First-principles data

r²SCAN+rVV10//rev-vdW-DF2 gives C2H6_ad → 2 CH3_ad on Ir(100) (remark: not checked against measurements) a ΔrE for separately adsorbed species of -0.47 eV.
r²SCAN+rVV10//rev-vdW-DF2 gives CCHCHCHCO* → CHCHCHC* + CO* on Rh(100) (remark: not checked against measurements) a ΔrE for separately adsorbed species of -0.71 eV.
r²SCAN+rVV10//rev-vdW-DF2 gives ZrF4* + AlCl2* → AlCl2F* + ZrF3* on the Al-terminated D023 ZrAl3(110) surface (remark: this method puts whole depositions too far uphill) a ΔrE for separately adsorbed species of 0.44 eV.
r²SCAN+rVV10 predicts that the reaction Ge-Se + NH3 → Ge-NH2 + H-Se of one molecule with one Ge-Se bond in glassy GeSe2 (at one 2.4 Å bond picked for a low transition state, with the attacked Ge bonded to 4 Se, and the leaving Se to 2 Ge at an angle of 79° to the bond) (remark: this method missed its lab check on reaction energies; a learned potential made the glass) has an E(product) − E(empty glass) − E(free molecule) of 0.19 eV.
HSE06-D3(BJ)//r²SCAN+rVV10 predicts that the etch step (*NH)2(*O)Si(OH) + HF(g) + NH3(g) → (*NH)(*O)SiF(OH) + *NH2 + NH3(g) (HF breaking the Si-N back bond, with NH3 as the proton's relay) on a-Si2N2O with coverages of 1.7 nm⁻² for NH2, 3.4 nm⁻² for OH and 3.4 nm⁻² for NH (at the Si that starts bonded to O at 1.62, O at 1.66, N at 1.70 and N at 1.73 Å, whose 1.73 Å bond breaks, 1.18 nm² cell) (remark: not checked against measurements; its edge-sharing tetrahedra may be unusually reactive; one patch of a glass that a learned potential made; one site of one small amorphous model; the surface is metastable, as it has a lower form) has an E_rxn (non-interacting products minus non-interacting reactants) of -1.09 eV, an energy change on forming the adsorbed products from the separated reactants of -1.27 eV and a desorption energy of the gas-phase product of 0.18 eV.
ωB97M-V//r²SCAN+rVV10 gives the etch step HF(g) → F (on 1 Zn) + H (on 1 S), with the surface's Zn-S parted (HF splitting its H-F bond, starting over Zn and S) on bare zinc-blende ZnS(110) (1.22 nm² cell) (remark: not checked against measurements; the product is barely a minimum) a ΔE from the separated reactants to the product of 0.43 eV.
RPBE//rev-vdW-DF2 gives Si2H6* → 2 SiH3* on Br-precovered, Si-terminated TaSi2(10-12) (7.9 Br nm⁻²) (1.53 nm² cell) (remark: not checked against measurements; the surface itself rearranges; it may split as it lands; an adsorbed state may be short-lived; the layer has a lower arrangement that the search missed; may include a further rebuilding of the surface) a ΔrE for separately adsorbed species of 2.39 eV.
RPBE//r²SCAN+rVV10 predicts that the ligand transfer O* + MoF6 → O-MoF5* + F*, which hands F to a top Mg atom (originally bonded to 5 O) on bare (100) facet of MgO (1.41 nm² cell) (remark: not checked against measurements; includes a rearrangement of the surface; its electronic state is in doubt; the path was followed in a higher electronic state) has a ΔE from the separated reactants to the product of 0.20 eV.
optB88-vdW//rev-vdW-DF2 predicts that cyclo[C(CH3)(SiH3)CHCHCHCH]* → (MeCp)* + SiH3* on the Si-terminated ZrSi2(021) surface (axes c < a < b) (remark: not checked against measurements) has a ΔrE for separately adsorbed species of -1.15 eV.
optB88-vdW//rev-vdW-DF2 predicts that loss of one H atom from adsorbed CHCHNH2 to the surface, forming CHCHNH* and H*, on Al-terminated NiAl(100) (remark: not checked against measurements) has a ΔrE for separately adsorbed species of -0.45 eV.
RPBE//rev-vdW-DF2 predicts that the reaction PtF6* + Zn* → PtF5* + ZnF* on Pt(111) (remark: this method puts whole depositions too far uphill) has a ΔrE for separately adsorbed species of -1.40 eV.
rev-vdW-DF2 on r²SCAN+rVV10 geometries predicts that the reaction Se-Se + H2O → Se-OH + H-Se of one molecule with one Se-Se bond in glassy As2Se3 (at one 2.31 Å bond picked as typical, with the attacked Se bonded to 1 Se and 1 As, and the leaving Se to 1 Se and 1 As at an angle of 103° to the bond) (remark: the same calculation in r2SCAN+rVV10 missed its lab check on reaction energies; a learned potential made the glass) has an E(product) − E(empty glass) − E(free molecule) of 1.00 eV.